First-principles data

compound; case; method; shortest S-N distance (center to ligand) [Å]; longest S-N distance (center to ligand) [Å]; N-S-N angle [degrees]
gaseous S(NEtMe)2⁺; doublet, cation of: bis(ethylmethylamido)sulfur; ωB97X-D3(BJ); 1.599; 1.656; 109